Simulation summary

K2Na2VMo3O12 (P4mm) by DFT-HSE06 => calculated Eg 0.00 eV